DFT results

- HfScN2 (R-3m, #166), copper dissolved at low concentration: r²SCAN heat of solution of Cu 1.70 eV, heat of solution of Cu at saturation 1.70 eV, change of volume by one atom of Cu 0.0 Å³, excess of the heat at saturation over that from the element 0.00 eV
- RuCo (Pmma, #51), copper dissolved at low concentration: r²SCAN heat of solution of Cu 0.36 eV, heat of solution of Cu at saturation 0.36 eV, change of volume by one atom of Cu 1.4 Å³, excess of the heat at saturation over that from the element 0.00 eV
- CoV5 (Cmmm, #65), copper dissolved at low concentration: r²SCAN heat of solution of Cu 0.29 eV, heat of solution of Cu at saturation 0.29 eV, change of volume by one atom of Cu 2.3 Å³, excess of the heat at saturation over that from the element 0.00 eV
- Ti6C5 (C2/m, #12), copper dissolved at low concentration: r²SCAN heat of solution of Cu 2.57 eV, heat of solution of Cu at saturation 2.61 eV, change of volume by one atom of Cu 9.0 Å³, excess of the heat at saturation over that from the element 0.04 eV
- PtNb7 (P4/mmm, #123), copper dissolved at low concentration: r²SCAN heat of solution of Cu 0.26 eV, heat of solution of Cu at saturation 0.29 eV, change of volume by one atom of Cu -1.5 Å³, excess of the heat at saturation over that from the element 0.03 eV
- TiZr2N (Immm, #71), copper dissolved at low concentration: r²SCAN heat of solution of Cu 2.25 eV, heat of solution of Cu at saturation 2.84 eV, change of volume by one atom of Cu -6.1 Å³, excess of the heat at saturation over that from the element 0.60 eV
- Be2MoTa2 (P4/mbm, #127), copper dissolved at low concentration: r²SCAN heat of solution of Cu 0.32 eV, heat of solution of Cu at saturation 0.42 eV, change of volume by one atom of Cu -2.8 Å³, excess of the heat at saturation over that from the element 0.10 eV
- Mo5V (Cmmm, #65), copper dissolved at low concentration: r²SCAN heat of solution of Cu 1.32 eV, heat of solution of Cu at saturation 1.32 eV, change of volume by one atom of Cu -0.9 Å³, excess of the heat at saturation over that from the element 0.00 eV
- Co6AlSi (P4/mmm), dilute Cu solute: r²SCAN heat of solution of Cu 0.42 eV, heat of solution of Cu at saturation 0.42 eV, change of volume by one atom of Cu 1.1 Å³, excess of the heat at saturation over that from the element 0.00 eV